Crystal & System & Theory & Remark & Result \\
\hline
interstitial H near the interface of amorphous Al2O3 on amorphous InGa3Zn2O8 & 0.6 Å into the amorphous InGa3Zn2O8 from interface 1, bonded to 1 O at charge +1, bonded to 1 Ga + 1 Zn at charge -1 & r2SCAN & one site in one model; a metastable level in HSE06; the glass itself may hold the carrier; the H stays a proton, with its electrons on the stack's own atoms; not converged with the cell's size; its depth differs with its charge; the same calculation in HSE06 missed its lab check & thermodynamic transition level ε(0/-1) relative to the valence band maximum of amorphous InGa3Zn2O8 1.40 eV \\
near-interface oxygen vacancy in a-HfO2/a-InGa3Zn2O8 & d_int = 0.7 Å (in a-InGa3Zn2O8, from interface #2) & HSE06 & one site in one model; a metastable level; the glass itself may hold the carrier; this method missed its lab check & thermodynamic transition level ε(+1/0) relative to the valence band maximum of amorphous InGa3Zn2O8 2.61 eV \\